Computed values

| formula | space group | system | method | remark | ΔHf [eV per atom] | expt. |
|---|---|---|---|---|---|---|
| orthorhombic IrTiZr | Imma | - | r2SCAN | - | -0.86 | - |
| orthorhombic AgMo | Pmma | - | PBEsol | - | 0.47 | - |
| Na2MgHgF6 | R3 | R3 order with 77% unlike pairs | rMS-RPBEl | doubtful: it includes the strain energy of another functional's geometry | -2.40 | - |
| tetragonal GdOSn | P4/nmm | - | HSE06 | doubtful: it includes the strain energy of another functional's geometry | -2.20 | - |
| La3AgN3 | P4/mmm | - | r2SCAN | - | -1.21 | - |
| LuHBrI | P3m1 | - | r2SCAN+D3(BJ) | - | -1.64 | - |
| orthorhombic AsGaInSb | Pmmn | - | MACE-MPA-0 (machine-learned potential) | doubtful | -0.01 | - |
| monoclinic GeSSb | C2/m | - | MACE-MPA-0 (machine-learned potential) | doubtful: it includes the strain energy of another functional's geometry | -0.10 | - |
| tetragonal Ag9Cu | P4/m | - | r2SCAN+D4 | doubtful: it includes the strain energy of another functional's geometry | 0.04 | - |
| tetragonal AgAlGa2La | I-4m2 | - | BEEF-vdW | - | -0.48 | - |
| orthorhombic Ag2AsF5O | Imm2 | - | SOGGA | - | -1.41 | - |
| tetragonal Ru3Ta8Zn | P4/mmm | - | r2SCAN | - | -0.22 | - |
| TiVGe2 | Pmm2 | - | r2SCAN | - | -0.29 | - |
| rhombohedral Br3CsPb | R-3c | - | PBEsol | - | -1.42 | - |
| tetragonal Ga2Hf3 | P4/mbm | - | PBEsol | - | -0.47 | - |
| tetragonal Cu2GaIn5P4S4 | I-42m | - | PBEsol | - | -0.37 | - |
| tetragonal Ag2GaInTe4 | I-42m | - | r2SCAN | - | -0.34 | - |
| tetragonal O5PV | P4/nmm | P4/n starting geometry | r2SCAN | - | -2.45 | O5PV (phase not stated): formation enthalpy -1658.5 kJ/mol (298 K) |
| LaLuMn2Al6 | Fm-3m | - | HSE06 | doubtful: it includes the strain energy of another functional's geometry | 0.02 | - |
| Pb4Si3 | R3m | - | AM05 | doubtful: it includes the strain energy of another functional's geometry | 0.43 | - |
| rhombohedral In2Se6Zn3 | R3 | - | MACE-MPA-0 (machine-learned potential) | - | -0.64 | - |
| Ti4InC2O | P-6m2 | - | MACE-MPA-0 (machine-learned potential) | - | -1.25 | - |
| AuAg | P4/nmm | - | PBEsol | - | -0.01 | Ag0.5Au0.5 (alloy, Fm-3m): formation enthalpy -0.95 kcal/mol (solid solution) |
| monoclinic BiLi3O4 | P2/c | - | PBEsol | - | -1.63 | - |
| monoclinic Ir2W | C2/m | - | vdW-DF-C09 | doubtful: it includes the strain energy of another functional's geometry | -0.24 | - |
| In3PAs2 | I-4m2 | - | LDA | - | -0.21 | - |
| tetragonal CuMoNi4 | I422 | - | PBEsol | - | 0.41 | - |
| La3Pd4Hg4 | Immm | - | OFR2 | - | -0.66 | - |
| orthorhombic B2CrNb | Amm2 | - | MACE-MPA-0 (machine-learned potential) | - | -0.55 | - |
| monoclinic C2H6Hg | P21/c | - | AM05 | doubtful: it includes the strain energy of another functional's geometry | -0.02 | - |
| H4GeNCl3 | R3 | - | r2SCAN+rVV10 | - | -0.78 | - |
| hexagonal AsBaNa | P-62m | - | HSE06 | - | -1.01 | - |